Within MACE-MPA-0 (machine-learned potential), HfZrTiO₆ (P3m1, no. 156) is found to have a lowest optical phonon at the zone centre (negative if imaginary) of -90.14 cm⁻¹.